DFT results

Task: estimate the r²SCAN+U+rVV10 result for CaMn(HAsO4)2·2H2O (P-1).
Answer: CBM effective mass 0.50 mₑ

Task: estimate the r²SCAN result for Co$_6$ZnGa$_5$ (Cmmm).
Answer: plasma energy 4.06 eV, v$_F$,rms 5.48 ×10⁵ m/s, product of resistivity and mean free path 17.0 ×10⁻¹⁶ Ω m², minimum plasma frequency 3.83 eV, largest principal plasma frequency 4.22 eV and resistivity scaling figure of merit ρλ for the best axis 15.5 ×10⁻¹⁶ Ω m²

Q: What does r²SCAN give for SrCa$_3$Zn$_8$ (R3m)?
A: The mean Sr Bader volume is 19.1 Å3, the mean Ca Bader volume is 14.8 Å3 and the mean Zn Bader volume is 22.5 Å3.

Task: estimate the r²SCAN+U result for SrCa$_7$Mn$_8$O$_{21}$ (P1).
Answer: E$_f$ -2.53 eV atom⁻¹

Task: estimate the r²SCAN+rVV10 result for Ba$_3$SeS$_2$ (Immm).
Answer: mean Ba Bader volume 28.0 Å3, mean Se Bader volume 42.1 Å3 and mean S Bader volume 38.2 Å3

Task: estimate the r²SCAN+rVV10 result for Pb2GeI6 (R-3m).
Answer: electron effective mass in the ab plane 0.28 mₑ

Q: What does r²SCAN give for MoRh$_3$Zn$_2$ (P4/mmm)?
A: The average QTAIM charge of Mo is 0.82 e, the average QTAIM charge of Rh is -0.55 e and the average QTAIM charge of Zn is 0.42 e.

Task: estimate the r²SCAN+rVV10 shifted to the HSE06 gap result for FrCeS2 (P63/mmc).
Answer: photon energy hν at the 1 per micron onset of direct absorption 2.92 eV, theoretical absorption onset energy minus bandgap 0.06 eV, photon energy hν at the 10 per micron onset of direct absorption 5.31 eV, optical absorption coefficient for vertical transitions at a wavelength of 589 nm 0.00 per μm and limiting efficiency of a 0.5-micrometre-thick solar cell based on the direct absorption spectrum 4.8 %

Q: What does r²SCAN give for TaNbMn$_2$ (P4/mmm)?
A: The plasma energy is 4.84 eV, the v$_F$,rms is 7.05 ×10⁵ m/s, the product of resistivity and mean free path is 15.2 ×10⁻¹⁶ Ω m², the minimum plasma frequency is 4.81 eV, the largest principal plasma frequency is 4.89 eV and the resistivity scaling figure of merit ρλ for the best axis is 14.9 ×10⁻¹⁶ Ω m².

Task: estimate the r²SCAN result for ZrPtAg (I4mm).
Answer: main component V$_{zz}$ of the EFG tensor at Zr 1.65 ×10²¹ V/m², asymmetry parameter of the electric field gradient at Zr 0.00, size of the Zr NMR quadrupolar coupling C$_Q$ 7.01 MHz, highest-frequency Zr NQR line 2.10 MHz, main component V$_{zz}$ of the EFG tensor at Ag -3.75 ×10²¹ V/m² and asymmetry parameter of the electric field gradient at Ag 0.00

Task: estimate the r²SCAN+rVV10 result for potassium trithiotellurite (P2$_1$/c).
Answer: electron effective mass for density of states calculations 4.2 mₑ, 300 K effective density of conduction-band states N$_C$ 2.2e+20 cm^-3, CB1–CB2 separation 0.00 eV, m$_h$* 14 mₑ, m$_{dh}$* 15 mₑ and effective density of states in the valence band at 300 K 1.4e+21 cm^-3

Task: estimate the r²SCAN shifted to the HSE06 gap result for Ba$_3$Sr$_2$CaO$_6$ (C2/m).
Answer: photon energy hν at the 1 per micron onset of direct absorption 3.98 eV, theoretical absorption onset energy minus bandgap 0.03 eV, photon energy hν at the 10 per micron onset of direct absorption 4.83 eV, optical absorption coefficient for vertical transitions at a wavelength of 589 nm 0.00 per μm and limiting efficiency of a 0.5-micrometre-thick solar cell based on the direct absorption spectrum 0.0 %

Q: What does r²SCAN give for Ba3MgTa2O9 (P-3m1)?
A: The electron occupation of the 5p subshell per barium atom is 5.9, the centroid of the occupied Ba 5p PDOS (E$_{VBM}$ = 0) is -10.28 eV, the electron occupation of the 5d subshell per tantalum atom is 2.4, the centroid of the occupied Ta 5d PDOS (E$_{VBM}$ = 0) is -3.25 eV, the electron occupation of the 2p subshell per oxygen atom is 5.1 and the centroid of the occupied O 2p PDOS (E$_{VBM}$ = 0) is -1.86 eV.

Q: What does r²SCAN+U give for Ag2PbNpCl8 (P-1)?
A: The magnetic moment is 0.25 μ_B/atom.

Task: estimate the r²SCAN result for MgNiRh$_4$Ga$_2$ (P4/mmm).
Answer: main component V$_{zz}$ of the EFG tensor at Mg -0.09 ×10²¹ V/m², asymmetry parameter of the electric field gradient at Mg 0.00, size of the Mg NMR quadrupolar coupling C$_Q$ 0.440 MHz, highest-frequency Mg NQR line 0.132 MHz, main component V$_{zz}$ of the EFG tensor at Ni 1.76 ×10²¹ V/m² and asymmetry parameter of the electric field gradient at Ni 0.00

Task: estimate the r²SCAN result for EuC$_2$O$_2$N$_2$ (R3c).
Answer: magnetic moment 1.00 μ_B/atom

Q: What does r²SCAN shifted to the HSE06 gap give for TlCuHfS$_3$ (Cmcm)?
A: The refractive index along the a axis at 589 nm is 3.19, the refractive index n along [010] at λ = 589 nm is 3.06 and the n$_c$(589 nm) is 3.41.

Task: estimate the r²SCAN result for Ca$_2$RhAg (P4/mmm).
Answer: Ca 3d partial density of states at the Fermi level per eV per Ca atom 0.18, Rh 4d partial density of states at the Fermi level per eV per Rh atom 0.21 and Ag 4d partial density of states at the Fermi level per eV per Ag atom 0.013

Task: estimate the r²SCAN result for MgCu$_5$Au$_6$ (Immm).
Answer: plasma energy 7.87 eV, v$_F$,rms 11.1 ×10⁵ m/s, product of resistivity and mean free path 9.07 ×10⁻¹⁶ Ω m², minimum plasma frequency 7.51 eV, largest principal plasma frequency 8.15 eV and resistivity scaling figure of merit ρλ for the best axis 8.46 ×10⁻¹⁶ Ω m²

Q: What does HSE06 give for Cs$_2$Ni$_3$S$_4$ (P6$_3$/mmc)?
A: The theoretical minimum direct energy gap is 2.73 eV and the theoretical SOC-corrected band gap is 2.38 eV.

Task: estimate the r²SCAN result for YPtAuGa$_2$ (P4/nmm).
Answer: real part ε$_1$ of the complex permittivity for 633 nm light -9.1 and dielectric loss factor ε″ at 633 nm wavelength 12

Q: What does r²SCAN give for ScMn$_2$Si$_2$ (Pbcm)?
A: The magnetic moment is 0.00 μ_B/atom.

Task: estimate the r²SCAN result for HoRh$_2$Ge$_2$ (I4/mmm).
Answer: E$_f$ -0.95 eV atom⁻¹

Q: What does r²SCAN give for ZrNb$_2$AlB$_8$ (P6/mmm)?
A: The ρ × λ (worst axis) is 17.5 ×10⁻¹⁶ Ω m².

Task: estimate the r²SCAN+rVV10 result for La4Sb3 (I-43d).
Answer: plasma energy 2.07 eV, v$_F$,rms 2.15 ×10⁵ m/s and product of resistivity and mean free path 25.8 ×10⁻¹⁶ Ω m²

Task: estimate the r²SCAN result for pararammelsbergite (nickel diarsenide).
Answer: average QTAIM charge of Ni 0.09 e and average QTAIM charge of As -0.04 e

Q: What does r²SCAN give for LaCu2InGe (P4/nmm)?
A: The density of states at the Fermi level is 0.38 per eV per atom.

Q: What does r²SCAN give for Sc2Zn16Si (R3m)?
A: The plasma energy is 4.06 eV, the v$_F$,rms is 6.28 ×10⁵ m/s, the product of resistivity and mean free path is 20.1 ×10⁻¹⁶ Ω m², the minimum plasma frequency is 3.78 eV, the largest principal plasma frequency is 4.56 eV and the resistivity scaling figure of merit ρλ for the best axis is 17.7 ×10⁻¹⁶ Ω m².

Task: estimate the r²SCAN result for stannic sulfite (P2$_1$/c).
Answer: mean atomic volume 14.3 Å³ per atom

Q: What does r²SCAN give for Sc$_7$InS$_5$ (Cmcm)?
A: The elastic modulus c$_{44}$ is 46.2 GPa, the elastic modulus c$_{55}$ is 52.4 GPa and the elastic modulus c$_{66}$ is 82.3 GPa.

Task: estimate the r²SCAN+rVV10 result for TiBi$_4$ (Ibam).
Answer: Im ε$_{inter}$ at ħω = 0.5 eV 86, Im ε$_{inter}$ at ħω = 0.75 eV 66, Im ε$_{inter}$ at ħω = 1 eV 43, Im ε$_{inter}$ at ħω = 1.25 eV 36, Im ε$_{inter}$ at ħω = 1.5 eV 35 and Im ε$_{inter}$ at ħω = 2 eV 28

Q: What does r²SCAN give for HfCu2Ga2 (P4/nmm)?
A: The Im ε$_{inter}$ at ħω = 0.5 eV is 55, the Im ε$_{inter}$ at ħω = 0.75 eV is 47, the Im ε$_{inter}$ at ħω = 1 eV is 33, the Im ε$_{inter}$ at ħω = 1.25 eV is 22, the Im ε$_{inter}$ at ħω = 1.5 eV is 16 and the Im ε$_{inter}$ at ħω = 2 eV is 15.